Calculated properties

PBEsol predicts that Cu: the Cu(111) surface with 1 O and 1 Si added, structure 328ac6 has an energy relative to the initial configuration of -0.02 eV.
PBEsol gives BN: monolayer hexagonal BN with 2 B removed, structure d5344b an energy relative to the initial configuration of 2.32 eV.
r2SCAN gives In2O3: In2O3 with 1 F and 2 H added, structure f8e3c7 an energy relative to the initial configuration of -0.97 eV.
r2SCAN gives Si: the Si(001) surface with 1 B and 2 Ga added, structure a37ada an energy relative to the initial configuration of -0.51 eV.
r2SCAN gives SiO2: α-quartz with 1 Al, 1 C and 3 H added, and 2 Si removed, in charge state −1, structure c3168b an energy relative to the initial configuration of -0.43 eV.
PBEsol gives TiN: the TiN(001) surface with 1 Cl, 1 O and 1 H added, and 1 Ti removed, structure cb89a4 an energy relative to the initial configuration of -1.07 eV.
PBEsol gives GaN: GaN with 1 Al and 2 H added, and 1 Ga removed, in charge state +2, structure 515ce4 an energy relative to the initial configuration of 0.00 eV.
PBEsol gives WS2: monolayer WS2 with 1 S and 3 H added, structure f57de7 an energy relative to the initial configuration of -1.78 eV.
r2SCAN predicts that the 4H-SiC cell with 1 extra C, 1 extra N and 2 missing Si (structure no. 046237) has an energy relative to the initial configuration of -7.97 eV.
r2SCAN predicts that MgO: MgO with 1 B and 1 N added, and 2 Mg and 1 O removed, in charge state −2, structure a31b03 has an energy relative to the initial configuration of -0.91 eV.
PBEsol gives Ru: the Ru(0001) surface with 1 N, 1 O, 1 Ru and 1 H added, structure 444357 an energy relative to the initial configuration of -0.01 eV.
PBEsol gives HfO2: the (−111) surface of monoclinic HfO2 with 2 F, 2 N, 1 O and 1 H added, structure 0f0db5 an energy relative to the initial configuration of -8.61 eV.
PBEsol gives AlN: AlN with 3 N, 1 Sc and 1 Si added, and 2 Al removed, in charge state +1, structure e98c0c an energy relative to the initial configuration of 2.04 eV.
PBEsol predicts that Al2O3: α-Al2O3 with 1 C and 1 H added, and 1 Al and 2 O removed, in charge state +2, structure 21afcf has an energy relative to the initial configuration of 0.72 eV.
PBEsol predicts that ZrO2: monoclinic ZrO2 with 2 Al and 1 Cl added, and 2 Zr removed, in charge state −1, structure 5378ed has an energy relative to the initial configuration of 0.12 eV.
r2SCAN gives Ge: the Ge(001) surface with 1 Cl, 1 Ge, 1 S and 2 H added, structure 7456bf an energy relative to the initial configuration of -0.26 eV.